First-principles data

Compound, Space group, Case, Functional, Work function [eV]
Nd2Ni2In, P4/mbm, "(201) surface, no spin", r²SCAN, 3.2
(100)-oriented RhMnB2 surface, #14, -, r²SCAN, 5.1
(321)-oriented PtTi3 surface, #223, -, r²SCAN, 3.6
(151)-oriented Sn6PdPr2 surface, #65, -, r²SCAN, 4.0
CuMnS2, I-42d, (100) surface, r²SCAN, 6.0
(130)-oriented In2PtLa surface, #63, -, r²SCAN, 3.6
(100)-oriented AlRe4Ta3 surface, #139, -, r²SCAN, 4.8
(210)-oriented CoMoGe surface, #216, -, r²SCAN, 4.7
(01-12)-oriented Bi7Na3K3Te14 surface, #148, -, r2SCAN+rVV10, 5.1
MgGe2Te2, P-3m1, (01-11) surface, r2SCAN+rVV10, 5.1
(112)-oriented HfRh2Ge surface, #139, -, r²SCAN, 4.1
(221)-oriented InMnNi2 surface, #225, -, r²SCAN, 4.2
Ta6Sn3C4, P-6m2, (0001) surface, r²SCAN, 4.9
ScCuSn, F-43m, (100) surface, r²SCAN, 3.8
(0001)-oriented Bi4Na3Te8 surface, #164, -, r2SCAN+rVV10, 5.8
LaSn, Cmcm, (111) surface, r²SCAN, 3.5
ThCu4Zn, F-43m, (110) surface, r²SCAN, 4.2
(211)-oriented Ga2ZnZr surface, #123, -, r²SCAN, 4.0
(100)-oriented W4VGe2Si surface, #140, -, GGA-PBEsol, 4.4
(113)-oriented Pd5La2Si2 surface, #123, -, r²SCAN, 3.7
(101)-oriented Au8Cu2Pd5Zr5 surface, #13, -, r²SCAN, 4.5
Ti2GeSi3, Pmmn, (113) surface, r²SCAN, 4.5
(101)-oriented PbAuPd2 surface, #123, -, r²SCAN, 4.4
LaNi2Ir3, P6/mmm, "(11-21) surface, no spin", r²SCAN, 4.3